Simulation summary

ωB97M(2)//PBE0-D3(BJ) run on gas-phase reaction Zn(acac)2 + HF → ZnF(acac) + Hacac, acac: acetylacetonato (remark: not checked against measurements) finished: reaction enthalpy ΔHr at T = 298 K = 63.8 kJ mol⁻¹
G₀W₀@r2SCAN + r2SCAN relaxation energies run on polar orthorhombic HfO2 (Pca2_1), phosphorus interstitial (remark: a lower state may be missing; an unsure finite-size correction; the host's gap may be too narrow; not converged with the cell's size; not checked against measurements) finished: transition level (3+/5+) above Ev = 2.38 eV
TASK run on interstitial H near the interface of nitrided SiO2 on the polar faces of 4H-SiC, 3.5 Å into the amorphous SiO2 from interface 1, the Si face, (0001), of 4H-SiC against nitrided SiO2, bonded to 1 C at charge +1, bonded to 1 Si at charge -1 (remark: one site in one model; a metastable level in HSE06; its depth differs with its charge; the same calculation in HSE06 missed its lab check) finished: defect level (0/-1) above EV of 4H-SiC = 0.63 eV
transition-state theory on optB88-vdW//r2SCAN+rVV10 run on bare Ru(0001), reaction [C2H5O]* + RuCp2 → C5H5* + [C2H5O]Ru(C5H5) (RuCp2 = bis(cyclopentadienyl)ruthenium) at a full inhibitor layer of ethanol (bound by EtOH → C2H5O* + ½ H2; 5.7 per nm²), 1.57 nm² cell, gas at 10 Pa (remark: not checked against measurements; a lower path may exist; from a constrained structure, not a true saddle; with estimated vibrations) finished: log10(net TOF / s⁻¹) at 150 °C, without competing reactions = -34.1, log10(net TOF / s⁻¹) at 250 °C, without competing reactions = -27.7, log10(net TOF / s⁻¹) at 350 °C, without competing reactions = -23.3
RPBE//rev-vdW-DF2 run on the reaction AlH(CH3)2* → Al(CH3)2* + H* on Al/Rh-terminated RhAl(110) (remark: this method puts whole depositions too far uphill; a bond is so stretched that an adsorbate may be little more than its pieces) finished: ΔrE for separately adsorbed species = 0.13 eV
RPBE run on an O vacancy near the interface of monoclinic HfO2(001) on amorphous SiO2, 2.2 Å into the amorphous SiO2 from interface 1, total charge 0, reaction: Si-Si + H2 → Si-H + H-Si (remark: one path at one site in one model; an end point may not be fully relaxed; may include a change elsewhere in the stack; not checked against measurements) finished: formation energy of the initial state from the neutral site and gas-phase H2 = 0.04 eV
ωB97M-V//ωB97X-D3(BJ) run on vapor-phase conversion of RhCl(CO)2 and CH3 into Rh(CO)2 and CH3Cl by an abstraction mechanism finished: Eckart tunnelling factor κ at 100 °C for the highest TS = 1.4, Eckart tunnelling factor κ at 200 °C for the highest TS = 1.2, Eckart tunnelling factor κ at 300 °C for the highest TS = 1.1, Eckart tunnelling factor κ at 400 °C for the highest TS = 1.1
DFT-HSE06 run on O-deficient site (V_O) with 2 F added, close to the a-Al2O3/a-InGaZnO4 interface, 6.6 Å into the a-InGaZnO4 from interface 2 (remark: one site in one model; includes a wider rearrangement of the stack; not checked against measurements) finished: −ΔE for the capture of 2 free F atoms, with q = 0 before and after capture = 8.85 eV, total energy gain from adding 2 free F atoms, with the Fermi level at the bottom of the conduction band of amorphous InGaZnO4 = 8.85 eV
r2SCAN ΔSCF run on a-InGaZnO4 (cooling rate 270 K/ps), O atom (of a hydroxyl; neighbours In at 2.31 Å (which has 4 O), In at 2.40 Å (6 O), In at 2.46 Å (7 O), In at 2.57 Å (6 O); H at 0.976 Å; 0.98 Å from the defect) at interstitial H (charge -1; as a hydroxyl; nearest metals Zn at 2.3 Å, In at 2.5 Å, In at 2.6 Å, In at 2.7 Å and In at 2.9 Å) (remark: a learned potential made the glass; metals trap two of the electrons, and in HSE06 such forms are almost never as stable as charge +1; without the cell's charged background, about 0.2 eV higher per unit of positive charge) finished: O 1s BE shift vs. mean O BE of the defect-free film = 1.00 eV
optB88-vdW//rev-vdW-DF2 run on CH2NH2* → CH2NH* + H* on Co(0001) (remark: the same calculation in rev-vdW-DF2 missed its lab check) finished: reaction barrier measured from the adsorbed reactant = 1.10 eV
LAK on r2SCAN geometries run on heavily doped InP (F-43m) with 1.56% substitution of P by Se ([Se] = 3.1×10²⁰ cm⁻³), periodic impurity array (q = 0), undoped r2SCAN+rVV10 latt. params., w/o SOC (remark: not checked against measurements) finished: rms electron–impurity matrix element times supercell volume at momentum transfer 0.93 Å⁻¹, 0.88 eV from the band edge = 100 eV Å³
ωB97M-V/C-PCM//B3LYP-D4 run on Si-O bond-breaking step in wet etching of low-k SiCOH (modeled by the Si(CH3)2(OH)-OSi(OH)3 cluster) by H3PO4 in water, 1 M etchant, +3 explicit H2O, direct reaction, no adduct formed (remark: this method missed its lab check) finished: Gibbs free energy of the transition state (Si–O formation, Si–O cleavage and 2 H transfers) relative to the separated reactants at 25 °C = 95.6 kJ mol⁻¹, G(product complex) − G(separated reactants) at 25 °C = 12.5 kJ mol⁻¹